DFT results

hexagonal La₂O₃, (10-11) facet, film thickness 11.8 Å / hybrid DFT (HSE06) / mean nearest-neighbour (NN) spacing: 2.281 Å / height difference between the highest and lowest nuclei in the film: 11.24 Å / shortest interatomic distance: 2.184 Å
alpha-Hf, (0001) facet, film thickness 7.5 Å / DFT (r2SCAN) / mean nearest-neighbour (NN) spacing: 3.043 Å / height difference between the highest and lowest nuclei in the film: 4.840 Å / shortest interatomic distance: 3.043 Å
cubic Mn₂FeAs (space group F-43m), (110) facet, film thickness 8.0 Å / DFT-PBEsol (remark: doubtful) / mean nearest-neighbour (NN) spacing: 2.381 Å / height difference between the highest and lowest nuclei in the film: 6.252 Å / shortest interatomic distance: 2.327 Å
YHfP₂, slab model of the (11-20) surface, about 8 Å thick, orientation given in the ordered crystal's axes, with dysprosium in place of the outermost yttrium / DFT-PBEsol / mean nearest-neighbour (NN) spacing: 2.567 Å / thickness between the outermost atoms: 5.960 Å / substituent–host nearest-neighbor distance in the film: 2.734 Å
TiPdSi (space group Pnma), (110) surface, 9.7 Å film / DFT (r2SCAN) / mean nearest-neighbour (NN) spacing: 2.447 Å / height difference between the highest and lowest nuclei in the film: 8.905 Å / shortest interatomic distance: 2.331 Å
tetragonal ZrCo₂Ni₄ (space group I4/mmm), (101) facet, film thickness 7.3 Å / DFT-PBEsol / mean nearest-neighbour (NN) spacing: 2.356 Å / height difference between the highest and lowest nuclei in the film: 5.804 Å / shortest interatomic distance: 2.269 Å
RbMgAgTe₂, slab model of the (100) surface, ≈9 Å thick, Te → Se substitution at the outermost Te sites / DFT-PBEsol / mean nearest-neighbour (NN) spacing: 2.882 Å / thickness between the outermost atoms: 9.424 Å / substituent–host nearest-neighbor distance in the film: 2.541 Å
GaAl4PAs4 (space group Imm2), (100) surface, 8.0 Å film / hybrid DFT (HSE06) / mean nearest-neighbour (NN) spacing: 2.397 Å / height difference between the highest and lowest nuclei in the film: 6.503 Å / shortest interatomic distance: 2.322 Å